Calculated properties

r2SCAN+rVV10 run on TiRhCoZn in F-43m, (110) surface, 10.4 Å film finished: surface energy = 2.67 J/m²
HSE06 run on YAu4 in C2/m, substitutional Ag impurity at the Au site (Ag_{Au}), 1 out of 24 finished: density of states within about 0.4 eV of the Fermi level = 0.239 states/eV per atom
r2SCAN run on YbAl3B4O12 in R32, neutral vacancy on the B sublattice (V_{B}) (site 1 of 2), vs. pure elements, 40 atoms/cell finished: formation energy = 11.61 eV
HSE06 run on La2Ni2Zn in C2/m finished: calculated band gap = 0.00 eV
HSE06 run on Zn7S5SeTe in R3m, neutral interstitial S (S_{i}), simulation box of 42 atoms finished: calculated widest gap near the Fermi level = 2.051 eV, calculated gap between filled and empty levels = 2.051 eV
EV93 run on GaAl3P4 in Pmm2, neutral vacancy on the Ga sublattice (V_{Ga}), biaxial ε_∥ = -0.75% in (100) ({110} in cubic indices), 32 atoms/cell (remark: doubtful: the moment doesn't fit the electron count, so bands are partly filled on this k-mesh) finished: net spin moment of the cell = 1.894 μB, largest spin moment on one atom = 0.190 μB
HISS run on ZrV2Te6, substitutional Bi impurity at the Te site (Bi_{Te}) (next to 2 V and 1 Zr) in a sheet, 1 out of 18 finished: largest spin moment on one atom = 2.160 μB
r2SCAN run on Nb3In in Pm-3n, substitutional Au impurity at the In site (Au_{In}), Au doping level: 25% finished: density of states within about 0.4 eV of the Fermi level = 1.188 states/eV per atom